- AgIn3P2Te2 in #115, free holes: HSE06 with spin–orbit coupling Seebeck coefficient α for a doping density of 1e+18/cm³ at 600 K 591 μV/K, Seebeck coefficient α for a doping density of 1e+19/cm³ at 600 K 406 μV/K, Seebeck coefficient α for a doping density of 1e+20/cm³ at 600 K 252 μV/K, Seebeck coefficient α for a doping density of 1e+21/cm³ at 600 K 111 μV/K
- InAsTe3 in P21/m, at 300 K: r2SCAN+rVV10 frequency at 50% cumulative lattice thermal conductivity 26 cm-1, frequency at 90% cumulative lattice thermal conductivity 79 cm-1